DFT results

With HSE06, we obtain for a Nb atom occupying a Ta lattice site in Ba2LaTaO6 in No. 148 (14.3% Nb doping) a lattice constant a of 6.140 Å, a length of lattice vector c of 14.79 Å, an average bond length at the dopant site (6 nearest neighbors) of 1.996 Å and a ΔV_atom/V_atom of -0.042 %.
With r2SCAN, we obtain for Na substituting for Zr in Zr2Fe2In in P4/mbm (1 in 12) a lattice constant a of 7.226 Å, a length of lattice vector c of 3.495 Å, an average bond length at the dopant site (6 nearest neighbors) of 2.838 Å and a ΔV_atom/V_atom of 0.838 %.
With PBEsol, we obtain for a Cd atom occupying an Ag lattice site in Cr2AgSe4 in No. 141 (1 of 4 replaced) a lattice constant a of 7.466 Å, a length of lattice vector c of 10.54 Å, an average bond length at the dopant site (4 nearest neighbors) of 2.576 Å and a ΔV_atom/V_atom of 1.269 %.
With r2SCAN, we obtain for V3P in No. 223 a lattice constant a of 4.605 Å, a mass density of 6.252 g/cm^3, an average distance from each atom to its closest neighbor of 2.370 Å and a mean bond length at the P site for 12-fold coordination of 2.574 Å.